Computed values

- a-InGaZnO4 obtained at a quenching rate of 270 K ps⁻¹, O atom (bonded to 2 In and 1 Ga; 3.20 Å from the defect) at an O vacancy holding one H (charge +1; as H on metal; the missing O was bonded to 2 In, 1 Ga and 1 Zn; nearest metals In at 2.0 Å, Zn at 2.2 Å, In at 2.8 Å, Ga at 3.3 Å and Ga at 3.5 Å): DFT-r2SCAN (remark: not checked against measurements; a learned potential made the glass; includes a lasting rearrangement of the glass; without the cell's charged background, about 0.2 eV higher per unit of positive charge; with the core hole its sign may differ) initial-state O 1s binding-energy shift (relative to its element's mean in the defect-free film) 0.07 eV, initial-state O 1s binding-energy shift (relative to the same atom without the defect) 0.25 eV